## gas-phase reaction AlMeCl2 → AlMeCl + Cl
CCSD(T)//PBE0-D3(BJ) results
remark: not checked against measurements
bond dissociation enthalpy at 298 K: 493.6 kJ/mol

## gas-phase reaction Hf(OMe)4(py) → Hf(OMe)4 + pyridine, py: pyridine
CCSD(T)//PBE0-D3(BJ) results
remark: not checked against measurements
bond dissociation enthalpy at 298 K: 66.8 kJ/mol

## the gas-phase reaction BF2Cl → BFCl + F
CCSD(T)//PBE0-D3(BJ) results
remark: not checked against measurements
bond dissociation enthalpy at 298 K: 700.9 kJ/mol

## gas-phase reaction GaEt3(NH2Me) → GaEt3 + MeNH2
ωB97M(2)//PBE0-D3(BJ) results
remark: this method missed its lab check
bond dissociation enthalpy at 298 K: 82.7 kJ/mol

## gas-phase reaction GaCp3 → GaCp2 + Cp
r²SCAN-D4//PBE0-D3(BJ) results
remark: not checked against measurements; a species has a lower, rearranged form
bond dissociation enthalpy at 298 K: 234.8 kJ/mol

## the gas-phase reaction NbHF4 → NbF4 + H
ωB97M-V//PBE0-D3(BJ) results
remark: not checked against measurements
bond dissociation enthalpy at 298 K: 227.3 kJ/mol
Gibbs energy of reaction at 298 K and 1 bar: 192 kJ/mol
Gibbs energy of reaction at 500 K and 1 bar: 168 kJ/mol
Gibbs energy of reaction at 700 K and 1 bar: 143 kJ/mol

## the gas-phase reaction LaF2 → LaF + F
PBE0-D3(BJ) results
remark: not checked against measurements
bond dissociation enthalpy at 298 K: 641.0 kJ/mol
reaction entropy at 298 K and 1 bar: 102 J/(mol K)

## gas-phase reaction TiCpI3 → TiCpI2 + I
CCSD(T)//PBE0-D3(BJ) results
bond dissociation enthalpy at 298 K: 228.0 kJ/mol

## gas-phase reaction Ga(SiH3)Cl2 → Ga(SiH3)Cl + Cl
ωB97M-V//PBE0-D3(BJ) results
remark: not checked against measurements
bond dissociation enthalpy at 298 K: 416.0 kJ/mol
Gibbs energy of reaction at 298 K and 1 bar: 377 kJ/mol
Gibbs energy of reaction at 500 K and 1 bar: 350 kJ/mol
Gibbs energy of reaction at 700 K and 1 bar: 323 kJ/mol

## gas-phase reaction In(dmp)3 → In(dmp)2 + dmp, dmp: 3-dimethylaminopropyl
ωB97M-V//PBE0-D3(BJ) results
remark: not checked against measurements
bond dissociation enthalpy at 298 K: 279.7 kJ/mol
Gibbs energy of reaction at 298 K and 1 bar: 209 kJ/mol
Gibbs energy of reaction at 500 K and 1 bar: 159 kJ/mol
Gibbs energy of reaction at 700 K and 1 bar: 110 kJ/mol

## gas-phase reaction YCl2(NCO) → YCl2 + NCO
PBE0-D3(BJ) results
remark: not checked against measurements
bond dissociation enthalpy at 298 K: 506.5 kJ/mol
reaction entropy at 298 K and 1 bar: 155 J/(mol K)

## gas-phase reaction BiMe2(NH2) → BiMe2 + NH2
r²SCAN-D4//PBE0-D3(BJ) results
remark: not checked against measurements
bond dissociation enthalpy at 298 K: 220.7 kJ/mol

## the gas-phase reaction BMe3(PMe3) → BMe3 + PMe3
ωB97M-V//PBE0-D3(BJ) results
remark: this method missed its lab check
bond dissociation enthalpy at 298 K: 68.1 kJ/mol
Gibbs energy of reaction at 298 K and 1 bar: 12 kJ/mol
Gibbs energy of reaction at 500 K and 1 bar: -24 kJ/mol
Gibbs energy of reaction at 700 K and 1 bar: -59 kJ/mol

## the gas-phase reaction TeHBr → TeH + Br
CCSD(T)//PBE0-D3(BJ) results
remark: spin-orbit coupling is treated only roughly
bond dissociation enthalpy at 298 K: 196.2 kJ/mol

## gas-phase reaction Ir(guan)3 → Ir(guan)2 + guan, guan: N,N'-diisopropyl-2-dimethylamidoguanidinato
r²SCAN-D4//PBE0-D3(BJ) results
remark: not checked against measurements
bond dissociation enthalpy at 298 K: 257.6 kJ/mol

## the gas-phase reaction BI2 → BI + I
ωB97M-V//PBE0-D3(BJ) results
remark: not checked against measurements
bond dissociation enthalpy at 298 K: 189.7 kJ/mol
Gibbs energy of reaction at 298 K and 1 bar: 158 kJ/mol
Gibbs energy of reaction at 500 K and 1 bar: 137 kJ/mol
Gibbs energy of reaction at 700 K and 1 bar: 115 kJ/mol